Calculated properties

BaGe7P12 in R-3, #148 / r²SCAN / max. polar LO freq. 438 cm^-1
lanthanum vanadite (LaVO3) in P2_1/c, #14 / PBEsol+U / max. polar LO freq. 660 cm^-1